First-principles data

Q: What does PBE0-D3(BJ)//ωB97X-D3(BJ) give for dissociative electron ionisation of an isolated BH3(OH2) molecule giving neutral BH2(OH2), H⁺ and 2 outgoing electrons (remark: not checked against measurements)?
A: The thermodynamic energy threshold E_thr at 0 K is 17.84 eV.

Q: What does B2GP-PLYP-D3(BJ)//ωB97X-D3(BJ) give for the gas-phase dissociative electron attachment e⁻ + GaMe(Me-amd) → Ga(Me-amd) + CH3⁻ (Me-amd: N,N'-dimethylacetamidinato) (remark: not checked against measurements)?
A: The thermodynamic energy threshold E_thr at 0 K is 1.31 eV.

Q: What does ωB97M-V//ωB97X-D3(BJ) give for the gas-phase dissociative ionization e⁻ + ZrF4(PMe3) → ZrF4⁺ + PMe3 + 2 e⁻ (remark: not checked against measurements)?
A: The thermodynamic energy threshold E_thr at 0 K is 14.63 eV.

Task: estimate the ωB97M-V//ωB97X-D3(BJ) result for the gas-phase ion-pair formation e⁻ + isoprene → CH2CHC(CH2)2⁺ (rearranged) + H⁻ + e⁻ (parent molecule: 2-methyl-1,3-butadiene) (remark: not checked against measurements; unsure, as CCSD(T) disagrees).
Answer: thermodynamic energy threshold E_thr at 0 K 10.86 eV

Q: What does ωB97M-V//ωB97X-D3(BJ) give for the gas-phase dissociative ionization e⁻ + SnMe3(CH2SiMe3) → SnMe2(CH2SiMe3) + CH3⁺ + 2 e⁻ (remark: not checked against measurements)?
A: The thermodynamic energy threshold E_thr at 0 K is 12.72 eV.

Task: estimate the r²SCAN-D4//ωB97X-D3(BJ) result for the gas-phase dissociative ionization e⁻ + AlH3(thf) → AlH2(thf)⁺ + H + 2 e⁻ (thf: tetrahydrofuran) (remark: not checked against measurements).
Answer: thermodynamic energy threshold E_thr at 0 K 8.68 eV

Task: estimate the PBE0-D3(BJ)//ωB97X-D3(BJ) result for the gas-phase ion-pair formation e⁻ + SiHFCl → SiHF⁺ + Cl⁻ + e⁻ (remark: not checked against measurements).
Answer: thermodynamic energy threshold E_thr at 0 K 9.37 eV

Q: What does ωB97M-V//ωB97X-D3(BJ) give for the gas-phase dissociative ionization e⁻ + GeCl2(thf) → GeCl(thf)⁺ + Cl + 2 e⁻ (thf: tetrahydrofuran) (remark: not checked against measurements)?
A: The thermodynamic energy threshold E_thr at 0 K is 10.04 eV.

Q: What does r²SCAN-D4//ωB97X-D3(BJ) give for e + GaH(NH2)2 → NH2 + GaH(NH2)+ + 2e (dissociative ionization, gas phase) (remark: not checked against measurements)?
A: The thermodynamic energy threshold E_thr at 0 K is 10.58 eV.

Task: estimate the B2GP-PLYP-D3(BJ)//ωB97X-D3(BJ) result for the NbCl4(OH2) + Cl⁻ channel of DEA to gaseous NbCl5(OH2) (remark: not checked against measurements).
Answer: thermodynamic energy threshold E_thr at 0 K -0.51 eV

Q: What does B2GP-PLYP-D3(BJ)//ωB97X-D3(BJ) give for the gas-phase dissociative ionization e⁻ + AlBr3(NHMe2) → AlBr3 + HNMe2⁺ + 2 e⁻ (remark: not checked against measurements)?
A: The thermodynamic energy threshold E_thr at 0 K is 10.04 eV.

Q: What does ωB97M-V//ωB97X-D3(BJ) give for the RuCl2Br⁺ + Cl + 2e⁻ channel in electron ionization of gaseous RuCl3Br (remark: not checked against measurements; a ground state's spin is unsure)?
A: The thermodynamic energy threshold E_thr at 0 K is 11.96 eV.

Task: estimate the r²SCAN-D4//ωB97X-D3(BJ) result for the gas-phase dissociative ionization e⁻ + InMe(nPr) → InMe + nPr⁺ (rearranged) + 2 e⁻ (remark: not checked against measurements).
Answer: thermodynamic energy threshold E_thr at 0 K 8.13 eV

Q: What does r²SCAN-D4//ωB97X-D3(BJ) give for the reaction WF2Cl4(g) + e⁻ → WF2Cl3⁺(g) + Cl⁻(g) + e⁻ (remark: not checked against measurements)?
A: The thermodynamic energy threshold E_thr at 0 K is 7.56 eV.

Task: estimate the B2GP-PLYP-D3(BJ)//ωB97X-D3(BJ) result for the gas-phase ion-pair formation e⁻ + Al(CH2Ph)Cl2 → AlCl2⁻ + CH2Ph⁺ + e⁻ (remark: not checked against measurements).
Answer: thermodynamic energy threshold E_thr at 0 K 7.88 eV

Task: estimate the CCSD(T)//ωB97X-D3(BJ) result for the gas-phase dissociative ionization e⁻ + AlH(CF3) → Al(CF3)⁺ + H + 2 e⁻ (remark: not checked against measurements).
Answer: thermodynamic energy threshold E_thr at 0 K 10.63 eV

Task: estimate the r²SCAN-D4//ωB97X-D3(BJ) result for the reaction RuBr2(CO)3(g) + e⁻ → RuBr2(CO)2(g) + CO⁺(g) + 2e⁻ (remark: not checked against measurements).
Answer: thermodynamic energy threshold E_thr at 0 K 15.27 eV

Task: estimate the B2GP-PLYP-D3(BJ)//ωB97X-D3(BJ) result for the gas-phase dissociative electron attachment e⁻ + SiHMeCl2 → SiHMeCl + Cl⁻ (remark: not checked against measurements).
Answer: thermodynamic energy threshold E_thr at 0 K 1.27 eV

Task: estimate the PBE0-D3(BJ)//ωB97X-D3(BJ) result for the gas-phase dissociative electron attachment e⁻ + Ru(dmae) → Ru⁻ + dmae (dmae: 2-dimethylaminoethoxo) (remark: not checked against measurements; a ground state's spin is unsure; an atom's spin-orbit lowering may be too small).
Answer: thermodynamic energy threshold E_thr at 0 K 2.16 eV

Q: What does PBE0-D3(BJ)//ωB97X-D3(BJ) give for the gas-phase dissociative ionization e⁻ + n-C3F7OCF=CF2 → CF2CFOCF2CF2⁺ (rearranged) + CF3 + 2 e⁻ (parent molecule: perfluoro(propyl vinyl ether))?
A: The thermodynamic energy threshold E_thr at 0 K is 11.75 eV.

Task: estimate the PBE0-D3(BJ)//ωB97X-D3(BJ) result for the gas-phase dipolar dissociation e⁻ + ReO3(NH2) → ReO3⁻ + NH2⁺ + e⁻ (remark: not checked against measurements).
Answer: thermodynamic energy threshold E_thr at 0 K 11.72 eV

Task: estimate the CCSD(T)//ωB97X-D3(BJ) result for the gas-phase dissociative ionization e⁻ + SiMe2(NHSiMe3) → SiMe2⁺ + NHSiMe3 + 2 e⁻ (remark: not checked against measurements).
Answer: thermodynamic energy threshold E_thr at 0 K 11.57 eV

Q: What does B2GP-PLYP-D3(BJ)//ωB97X-D3(BJ) give for dissociative electron ionisation of an isolated AsHCl2 molecule giving neutral AsCl2, H⁺ and 2 outgoing electrons (remark: not checked against measurements)?
A: The thermodynamic energy threshold E_thr at 0 K is 16.25 eV.

Task: estimate the B2GP-PLYP-D3(BJ)//ωB97X-D3(BJ) result for the gas-phase dissociative ionization e⁻ + Si(NH2)(NMe2)2 → Si(NMe2)2 + NH2⁺ + 2 e⁻ (remark: not checked against measurements).
Answer: thermodynamic energy threshold E_thr at 0 K 13.57 eV

Q: What does B2GP-PLYP-D3(BJ)//ωB97X-D3(BJ) give for the gas-phase dissociative electron attachment e⁻ + BH3(PMe3) → BH2(PMe3) + H⁻ (remark: not checked against measurements)?
A: The thermodynamic energy threshold E_thr at 0 K is 3.36 eV.

Q: What does r²SCAN-D4//ωB97X-D3(BJ) give for the gas-phase dissociative electron attachment e⁻ + TeMe(NCO) → TeMe⁻ + NCO (remark: not checked against measurements)?
A: The thermodynamic energy threshold E_thr at 0 K is 0.85 eV.

Q: What does CCSD(T)//ωB97X-D3(BJ) give for the HCS + H⁻ channel of DEA to gaseous H2CS (remark: not checked against measurements)?
A: The thermodynamic energy threshold E_thr at 0 K is 3.18 eV.

Q: What does PBE0-D3(BJ)//ωB97X-D3(BJ) give for the gas-phase dissociative electron attachment e⁻ + AlHEt2 → AlHEt + C2H5⁻ (remark: not checked against measurements)?
A: The thermodynamic energy threshold E_thr at 0 K is 3.46 eV.

Task: estimate the B2GP-PLYP-D3(BJ)//ωB97X-D3(BJ) result for the gas-phase ion-pair formation e⁻ + Mo(CO)5(CNMe) → Mo(CO)4(CNMe)⁻ + CO⁺ + e⁻ (CNMe: methyl isocyanide) (remark: not checked against measurements).
Answer: thermodynamic energy threshold E_thr at 0 K 14.31 eV

Task: estimate the B2GP-PLYP-D3(BJ)//ωB97X-D3(BJ) result for the gas-phase dissociative electron attachment e⁻ + SnMeCl2 → SnCl2⁻ + CH3 (remark: not checked against measurements).
Answer: thermodynamic energy threshold E_thr at 0 K -0.70 eV

Task: estimate the PBE0-D3(BJ)//ωB97X-D3(BJ) result for dissociative electron ionisation of isolated B(CF3) (products: B, CF3⁺, 2 e⁻) (remark: not checked against measurements).
Answer: thermodynamic energy threshold E_thr at 0 K 12.27 eV

Task: estimate the PBE0-D3(BJ)//ωB97X-D3(BJ) result for the gas-phase ion-pair formation e⁻ + ZnEt2(NCMe) → ZnEt(NCMe)⁺ + C2H5⁻ + e⁻ (NCMe: acetonitrile) (remark: not checked against measurements).
Answer: thermodynamic energy threshold E_thr at 0 K 7.87 eV